In4Al2N3Sb3 (P3m1), at 0.5 GPa by DFT (LDA) → N(E) within ~0.4 eV of EF 0.360 states/eV per atom